With r2SCAN+rVV10, we obtain for Ba2AsH (P4/nmm, No. 129) a density of 5.14 g/cm³, an energy above competing phases of 17 meV/atom and a cohesive energy of 3.56 eV/atom. With r2SCAN+rVV10, we obtain for Cs3GaF6 (Fm-3m, No. 225) a density of 4.78 g/cm³ and a cohesive energy of 4.16 eV/atom. With r²SCAN, we obtain for MnSn(BO3)2 (R-3, No. 148) a density of 4.80 g/cm³, an energy above competing phases of -23 meV/atom and a cohesive energy of 5.87 eV/atom. When it is measured, the density is 4.78 g/cm³ (tusionite, dolomite type, calculated from cell, X-ray). With PBE, we obtain for Sc3RuC4 (Immm, No. 71) a density of 5.09 g/cm³, an energy above competing phases of -96 meV/atom, a cohesive energy of 6.80 eV/atom and a states at Fermi level of 0.37 per eV per atom. With r²SCAN, we obtain for CsZnVF6 (Imma, No. 74) a density of 4.26 g/cm³, an energy above competing phases of -22 meV/atom and a cohesive energy of 4.42 eV/atom. With r2SCAN+U, we obtain for ScCrO3 (Pnma, No. 62) a density of 4.83 g/cm³ and an energy above competing phases of 23 meV/atom. With rev-vdW-DF2, we obtain for ThOCl2 (P63/mmc) a density of 5.83 g/cm³ and an energy above competing phases of 31 meV/atom. With r2SCAN+rVV10, we obtain for GeC4F3 (P2, No. 3) (spin-unpolarized) a density of 3.09 g/cm³, a cohesive energy of 5.87 eV/atom and a states at Fermi level of 0.00 per eV per atom. With r²SCAN, we obtain for Y4Rh4Si7 (Cm, No. 8) a density of 5.92 g/cm³, a cohesive energy of 5.75 eV/atom and a states at Fermi level of 0.362 per eV per atom. Calculations on RbBa2IO6 (P21/m, No. 11) with PBE yield a density of 5.49 g/cm³, an energy above competing phases of -29 meV/atom and a cohesive energy of 4.17 eV/atom. Calculations on Na2Cr2SiO6 (Cm) with PBE yield a density of 3.83 g/cm³, an energy above competing phases of 68 meV/atom and a cohesive energy of 5.17 eV/atom. Calculations on Na3Li2PdBi2 (P-4m2, No. 115) with r²SCAN yield a density of 5.90 g/cm³, an energy above competing phases of 100 meV/atom, a cohesive energy of 2.31 eV/atom and a states at Fermi level of 0.40 per eV per atom. With PBE, we obtain for RbEu2O(BO3) (C2/c, No. 15) a density of 6.03 g/cm³, an energy above competing phases of 116 meV/atom and a cohesive energy of 5.34 eV/atom. Calculations on Li2NiGa2 (R3m, No. 160) with r²SCAN yield a density of 5.45 g/cm³, a cohesive energy of 2.98 eV/atom and a states at Fermi level of 0.35 per eV per atom. Calculations on ScMoF6 (Fm-3m, No. 225) with r²SCAN yield a density of 3.17 g/cm³, an energy above competing phases of 6 meV/atom and a cohesive energy of 5.29 eV/atom. With r²SCAN, we obtain for CrB-type YCo a density of 5.86 g/cm³, an energy above competing phases of 18 meV/atom, a cohesive energy of 4.51 eV/atom and a states at Fermi level of 0.26 per eV per atom. With r²SCAN, we obtain for FeNi5 (R32) a density of 9.03 g/cm³, an energy above competing phases of 55 meV/atom, a cohesive energy of 4.69 eV/atom and a states at Fermi level of 0.90 per eV per atom. With r2SCAN+D3, we obtain for Ti2CuH2 (I4/mmm, No. 139) a density of 5.48 g/cm³, an energy above competing phases of 57 meV/atom and a states at Fermi level of 0.61 per eV per atom. With r²SCAN, we obtain for K2Na2TiS4 (P-4) a density of 2.08 g/cm³, an energy above competing phases of 47 meV/atom and a cohesive energy of 3.73 eV/atom. Calculations on RbMnF4 (R-3, No. 148) with r2SCAN+U yield a density of 3.69 g/cm³. Calculations on NaMgP (P4/nmm) with PBE yield a density of 2.00 g/cm³, an energy above competing phases of -95 meV/atom and a cohesive energy of 2.66 eV/atom. With r2SCAN+rVV10, we obtain for Rb2NaTlCl6 (Fm-3m) a density of 3.54 g/cm³, an energy above competing phases of 14 meV/atom and a cohesive energy of 3.07 eV/atom. Calculations on RbNa5O3 (I-4m2, No. 119) with r²SCAN yield a density of 2.47 g/cm³, a cohesive energy of 2.89 eV/atom and a states at Fermi level of 0.151 per eV per atom. Calculations on Zn2FeInO5 (P63/mmc, No. 194) with r2SCAN+U yield a density of 5.92 g/cm³ and an energy above competing phases of 10 meV/atom.